DFT results

r2SCAN+U+rVV10 shifted to the HSE06 gap gives Tl₆MnBr₈ (#225) a static index of refraction (electronic only) of 2.08, an optical dielectric constant of 4.33, a real part of the complex refractive index at 589 nm of 2.18, an Abbe coefficient of 14, a direct absorption onset at α = 1 μm⁻¹ of 3.11 eV and a calculated onset energy in excess of the band gap Eg of 0.14 eV. r2SCAN+rVV10 predicts that InSnTe₃ (#12) has an ε2^inter(3 eV) of 16 and an ε2^inter(5 eV) of 5.9. r2SCAN meta-GGA predicts that MnFeRu₄Ga₂ (#123) has a maximum sphere-projected spin moment of 3.08 μB. r2SCAN meta-GGA gives Cs₂GaH₃P₄O₁₄ (#14) a compression modulus of 30 GPa. r2SCAN meta-GGA gives Mg₂Ir₂Ga (#71) a D(EF) with spin-orbit interaction of 0.38 per eV per atom. r2SCAN+rVV10 gives Na₂Ca₃Br₆Cl₂ (#166) a ΔE_hull of 26 meV per atom, a cohesion energy of 3.81 eV per atom and a mass per unit volume of 2.89 g/cc. r2SCAN+rVV10 gives La4SnP2 (Cmcm) an elastic constant C44 of 23.7 GPa, an elastic constant C55 of 31.3 GPa and an elastic constant C66 of 48.1 GPa. r2SCAN meta-GGA gives Ca₂Y₅Fe₂ (#64) a density of electronic states at εF of 0.91 per eV per atom. r2SCAN+rVV10 predicts that chalcopyrite ZnGeSb₂ has a compression modulus of 55 GPa. r2SCAN meta-GGA gives Sr₂In₃Ga₄Al (#115) a Sr 4d projected DOS at the Fermi level (states/eV per Sr atom) of 0.16, an In 5s projected DOS at the Fermi level (states/eV per In atom) of 0.038, an In 5p projected DOS at the Fermi level (states/eV per In atom) of 0.15, a Ga 4s projected DOS at the Fermi level (states/eV per Ga atom) of 0.038, a Ga 4p projected DOS at the Fermi level (states/eV per Ga atom) of 0.18 and an Al 3p projected DOS at the Fermi level (states/eV per Al atom) of 0.17. r2SCAN meta-GGA gives VNi₇Sb₂As₂ (#139) a mean V spin moment together with the spin it induces in its surroundings of 0.75 μB. r2SCAN meta-GGA predicts that In₂HfF₁₁ (#72) has an effective electron mass in the b direction of 13 m₀. r2SCAN+rVV10 gives LaEuSe₂ (#166) a ΔHf of -2.30 eV per atom. r2SCAN meta-GGA gives Ti₃Pt₄ (#148) a dip position in the reflection spectrum of 410 nm and a minimum reflectance of the dip of 49 %. r2SCAN meta-GGA predicts that Rh₄Al (#87) has an ε2^inter(0.5 eV) of 116, an ε2^inter(0.75 eV) of 106, an ε2^inter(1 eV) of 86, an ε2^inter(1.25 eV) of 79, an ε2^inter(1.5 eV) of 61 and an ε2^inter(2 eV) of 35. r2SCAN meta-GGA predicts that Nb₃O₇F (#8) has a bulk modulus divided by modulus of rigidity of 1.99, a longitudinal speed of sound of 7.69 km/s, a shear-wave speed cs of 4.22 km/s, an average sound velocity of 4.70 km/s, a Debye characteristic temperature of 607 K and a minimum lattice contribution to the thermal conductivity of 1.7 W/m·K.